Computed values

We ran rev-vdW-DF2 on a two-dimensional crystal of rhombohedral Se2Te (R-3m) (3 layers) and found that its electron affinity is 5.4 eV.
We ran HSE06 on a (001) slab of tetragonal Cu4S4Zr (I-42m) (16.0 Å film) and found that its electron affinity is 4.3 eV.